CdTiN2 (space group P3m1) by TASK => hole mass (harmonic mean over directions) 0.402 m_e
La6As3PSe2 (space group C2/m) by DFT (r2SCAN) => volume 29 Å³/atom
InGa6N7 (space group R3m) by DFT (r2SCAN) => lattice constant a 3.233 Å, lattice constant c 55.73 Å, density 6.235 g/cm³, mean distance to the nearest neighbour 1.955 Å
Ba4RhAu (space group C2/m) by DFT-LDA => density of states within about 0.2 eV of the Fermi level 0.411 states/eV per atom